First-principles data

Compound, Symmetry, Case, Functional, Calculated smallest direct gap [eV]
lithium hexafluoroarsenate(V) (LiAsF6), #148, +1.12% shear strain between [11-20] and [1-100], HSE06, 7.558
Ca2SrP2O8, #166, -, GGA-PBEsol, 5.441